the reaction CH3CH2I* → CH3CHI* + H* on Ir(111) precovered with 7.8 Cl per nm², 1.03 nm² cell
functional: rev-vdW-DF2
remark: not checked against measurements; the search may have missed a lower arrangement of the layer
reaction energy E_rxn, non-interacting separate adsorbates: 0.71 eV